DFT results

formula & space group & system & method & remark & result \\
\hline
rhombohedral Ca$_2$BiSb & R3m & - & r2SCAN+SOC & - & mean density of states in a window of roughly ±0.2 eV centred on E$_F$ 0.147 states/eV per atom \\
(100) monoclinic VMo$_4$ surface & C2/m & 6.3 Å thick film & r2SCAN+SOC & - & mean density of states in a window of roughly ±0.2 eV centred on E$_F$ 0.819 states/eV per atom \\
(100) monoclinic Cu$_2$In$_2$Sb surface & C2/m & 12.9 Å thick film & TASK & - & mean density of states in a window of roughly ±0.2 eV centred on E$_F$ 0.384 states/eV per atom \\
PtCuAl & - & (110) film, about 8 Å thick & DFT-r2SCAN & - & mean density of states in a window of roughly ±0.2 eV centred on E$_F$ 0.374 states/eV per atom \\
(110) monoclinic Pd$_2$Au$_2$Cu surface & C2/m & 14.1 Å thick film & DFT-HSE06 & - & mean density of states in a window of roughly ±0.2 eV centred on E$_F$ 0.250 states/eV per atom \\
(11$\bar{2}$0) rhombohedral YHfP$_2$ surface & R$\bar{3}$m & 5.7 Å thick film & WC & - & mean density of states in a window of roughly ±0.2 eV centred on E$_F$ 0.406 states/eV per atom \\
(110) cubic ZrFeRhGa surface & F$\bar{4}$3m & 8.6 Å thick film & rMS-RPBEl & - & mean density of states in a window of roughly ±0.2 eV centred on E$_F$ 0.576 states/eV per atom; spin polarization P close to the Fermi level -4.95 %; maximum site-projected spin moment 2.320 Bohr magnetons \\
LiYbPb & P-6m2 & (11-20) surface, 4.8 Å film & SOGGA & - & mean density of states in a window of roughly ±0.2 eV centred on E$_F$ 0.688 states/eV per atom \\
RuRh4Al5 & P4/mmm & (110) surface, 4.2 Å film & r2SCAN+SOC & - & mean density of states in a window of roughly ±0.2 eV centred on E$_F$ 0.618 states/eV per atom \\
MnIr4 & I4/m & (110) surface, 4.2 Å film & DFT-HSE06 & not the ground state & mean density of states in a window of roughly ±0.2 eV centred on E$_F$ 0.580 states/eV per atom; spin polarization P close to the Fermi level 54.53 %; maximum site-projected spin moment 4.111 Bohr magnetons \\
(110) cubic AuInSb surface & F$\bar{4}$3m & 9.4 Å thick film & r2SCAN+SOC & doubtful & mean density of states in a window of roughly ±0.2 eV centred on E$_F$ 0.470 states/eV per atom \\
(110) tetragonal Ta$_2$Nb$_5$ surface & I4/mmm & 9.3 Å thick film & DFT-PBEsol & - & mean density of states in a window of roughly ±0.2 eV centred on E$_F$ 1.300 states/eV per atom \\
(10$\bar{1}$0) hexagonal La$_6$ZnBi$_2$ surface & P$\bar{6}$2m & 15.0 Å thick film & DFT-r2SCAN & - & mean density of states in a window of roughly ±0.2 eV centred on E$_F$ 1.454 states/eV per atom \\
TiTaMn & I4mm & (110) surface, 10.7 Å film & DFT-PBEsol & - & mean density of states in a window of roughly ±0.2 eV centred on E$_F$ 0.824 states/eV per atom \\
Cs2Rh2NiS4 & - & (110) film, about 8 Å thick (on the ordered crystal's own axes), with Se for the outermost S & DFT-HSE06 & - & mean density of states in a window of roughly ±0.2 eV centred on E$_F$ 0.200 states/eV per atom; spin polarization P close to the Fermi level 77.16 %; maximum site-projected spin moment 0.655 Bohr magnetons \\
(110) tetragonal Rh$_5$Pd surface & P4/mmm & 5.7 Å thick film & DFT-HSE06 & doubtful & mean density of states in a window of roughly ±0.2 eV centred on E$_F$ 1.044 states/eV per atom \\
tetragonal Ba$_3$Mg$_2$ & P4/mmm & - & DFT (LDA) & - & mean density of states in a window of roughly ±0.2 eV centred on E$_F$ 1.105 states/eV per atom \\
(10$\bar{1}$0) hexagonal Hf$_2$RuAl$_3$ surface & P6$_3$/mmc & 9.0 Å thick film & DFT-PBEsol & - & mean density of states in a window of roughly ±0.2 eV centred on E$_F$ 0.840 states/eV per atom \\
(110) tetragonal MgWRh$_2$ surface & P4/mmm & 6.1 Å thick film & MS-PBEl & - & mean density of states in a window of roughly ±0.2 eV centred on E$_F$ 0.628 states/eV per atom \\
TiZnGa & - & (11-20) film, about 8 Å thick, with Pb for the outermost Ga & vdW-DF2 & - & mean density of states in a window of roughly ±0.2 eV centred on E$_F$ 0.626 states/eV per atom \\
Mg$_2$PtAg$_3$O$_6$ & - & slab cut parallel to the (010) plane, t$_{film}$ ≈ 14 Å, surface ∥ parent {11-20}_hex, Ba replacing the outermost Mg & HISS & - & mean density of states in a window of roughly ±0.2 eV centred on E$_F$ 0.351 states/eV per atom \\
(11$\bar{2}$0) hexagonal Mn$_2$Fe$_5$Co surface & P$\bar{6}$m2 & 3.7 Å thick film & DFT-r2SCAN & - & mean density of states in a window of roughly ±0.2 eV centred on E$_F$ 0.715 states/eV per atom; spin polarization P close to the Fermi level -60.34 %; maximum site-projected spin moment 4.208 Bohr magnetons \\
(10$\bar{1}$0) hexagonal Zr$_6$PdTe$_2$ surface & P$\bar{6}$2m & 13.3 Å thick film & r2SCAN+SOC & - & mean density of states in a window of roughly ±0.2 eV centred on E$_F$ 0.985 states/eV per atom \\
(100) tetragonal GdScSi surface & I4/mmm & 8.3 Å thick film & DFT-HSE06 & - & mean density of states in a window of roughly ±0.2 eV centred on E$_F$ 0.402 states/eV per atom; spin polarization P close to the Fermi level 76.19 %; maximum site-projected spin moment 7.370 Bohr magnetons \\
TaNbVW & - & slab cut parallel to the (110) plane, around 11 angstroms thick, outermost niobium swapped out for titanium & DFT-r2SCAN & - & mean density of states in a window of roughly ±0.2 eV centred on E$_F$ 1.352 states/eV per atom \\
CaZrP & P4/nmm & (001) surface, 7.7 Å film & DFT-r2SCAN & - & mean density of states in a window of roughly ±0.2 eV centred on E$_F$ 0.252 states/eV per atom \\
tetragonal CaFeNiAs$_2$ & I$\bar{4}$m2 & - & OFR2 & not the ground state & mean density of states in a window of roughly ±0.2 eV centred on E$_F$ 0.557 states/eV per atom; spin polarization P close to the Fermi level -2.03 %; maximum site-projected spin moment 1.996 Bohr magnetons \\
tetragonal Pd$_3$Ni & I4/mmm & - & PBEsol+SOC & - & mean density of states in a window of roughly ±0.2 eV centred on E$_F$ 1.667 states/eV per atom; maximum site-projected spin moment 0.859 Bohr magnetons; magnitude of the largest atomic orbital magnetic moment 0.092 Bohr magnetons \\
(010) orthorhombic Co$_4$Ni surface & Immm & 3.5 Å thick film & HSE12s & doubtful: the cells may be in different spin or electronic states, so their differences needn't come from the stated change & mean density of states in a window of roughly ±0.2 eV centred on E$_F$ 0.176 states/eV per atom; spin polarization P close to the Fermi level 26.78 %; maximum site-projected spin moment 2.398 Bohr magnetons \\
MnCo2 & Cmcm & - & DFT-PBEsol & - & mean density of states in a window of roughly ±0.2 eV centred on E$_F$ 1.173 states/eV per atom \\
In4GeS3 & I4/mmm & (100) surface, 11.2 Å film & DFT-PBEsol & - & mean density of states in a window of roughly ±0.2 eV centred on E$_F$ 0.229 states/eV per atom \\
In2AlN2P & Imm2 & (010) surface, 5.0 Å film & DFT-PBEsol & - & mean density of states in a window of roughly ±0.2 eV centred on E$_F$ 0.211 states/eV per atom \\